Computed values

Formula & Symmetry & Functional & Result \\
\hline
Zn4VHf & F-43m & r²SCAN & main component Vzz of the EFG tensor at Hf 0.00 ×10²¹ V/m²; main component Vzz of the EFG tensor at V 0.00 ×10²¹ V/m²; main component Vzz of the EFG tensor at Zn 1.12 ×10²¹ V/m²; ηQ(Zn) 0.00; absolute value of the nuclear quadrupole coupling constant of zinc 3.31 MHz; max. NQR freq. (Zn) 0.994 MHz \\
C11H9Cl2N3O & P-1 & r2SCAN+rVV10 & main component Vzz of the EFG tensor at O -17.9 ×10²¹ V/m²; ηQ(O) 0.29; absolute value of the nuclear quadrupole coupling constant of oxygen 11.1 MHz; max. NQR freq. (O) 3.28 MHz \\
RbOH·H2O & Cmc2_1 & r²SCAN & main component Vzz of the EFG tensor at Rb 1.73 ×10²¹ V/m²; ηQ(Rb) 0.13; absolute value of the nuclear quadrupole coupling constant of rubidium 5.57 MHz; max. NQR freq. (Rb) 2.80 MHz \\
RbSe2IO8 & C2/m & r²SCAN & main component Vzz of the EFG tensor at I -212 ×10²¹ V/m²; ηQ(I) 0.06; absolute value of the nuclear quadrupole coupling constant of iodine 3527 MHz; max. NQR freq. (I) 1057 MHz \\
ZnMo6Te6 & C2 & r2SCAN+rVV10 & main component Vzz of the EFG tensor at Zn 2.30 ×10²¹ V/m²; ηQ(Zn) 0.53; absolute value of the nuclear quadrupole coupling constant of zinc 6.79 MHz; max. NQR freq. (Zn) 1.94 MHz \\
Zn2NiLa3 & Pnma & r²SCAN & main component Vzz of the EFG tensor at Ni 5.23 ×10²¹ V/m²; ηQ(Ni) 0.98; absolute value of the nuclear quadrupole coupling constant of nickel 20.5 MHz; max. NQR freq. (Ni) 11.8 MHz \\
ReLa2O5 & I4/m & r²SCAN & main component Vzz of the EFG tensor at La 5.20 ×10²¹ V/m²; ηQ(La) 0.72; absolute value of the nuclear quadrupole coupling constant of lanthanum 25.9 MHz; max. NQR freq. (La) 5.24 MHz; main component Vzz of the EFG tensor at Re 51.4 ×10²¹ V/m²; ηQ(Re) 0.00 \\
BaIn2O4 & Fd-3m & r²SCAN & main component Vzz of the EFG tensor at Ba 0.00 ×10²¹ V/m²; main component Vzz of the EFG tensor at In -9.68 ×10²¹ V/m²; ηQ(In) 0.00; absolute value of the nuclear quadrupole coupling constant of indium 181 MHz; max. NQR freq. (In) 30.1 MHz; main component Vzz of the EFG tensor at O -6.81 ×10²¹ V/m² \\
ZnTa3 & P4/mmm & r²SCAN & main component Vzz of the EFG tensor at Zn -1.89 ×10²¹ V/m²; ηQ(Zn) 0.00; absolute value of the nuclear quadrupole coupling constant of zinc 5.57 MHz; max. NQR freq. (Zn) 1.67 MHz \\
AgPd2RhBa8 & P2/m & r²SCAN & main component Vzz of the EFG tensor at Rh -0.66 ×10²¹ V/m²; ηQ(Rh) 0.11; main component Vzz of the EFG tensor at Pd -2.09 ×10²¹ V/m²; ηQ(Pd) 0.94; absolute value of the nuclear quadrupole coupling constant of palladium 33.3 MHz; max. NQR freq. (Pd) 8.90 MHz \\
AlCu3Ba4 & Pmm2 & r²SCAN & main component Vzz of the EFG tensor at Al -1.79 ×10²¹ V/m²; ηQ(Al) 0.50; absolute value of the nuclear quadrupole coupling constant of aluminum 6.34 MHz; max. NQR freq. (Al) 1.82 MHz \\
Rb2HfW3O12 & R-3m & r²SCAN & main component Vzz of the EFG tensor at Rb -0.076 ×10²¹ V/m²; ηQ(Rb) 0.00; absolute value of the nuclear quadrupole coupling constant of rubidium 0.244 MHz; max. NQR freq. (Rb) 0.122 MHz; main component Vzz of the EFG tensor at Hf -3.59 ×10²¹ V/m²; ηQ(Hf) 0.00 \\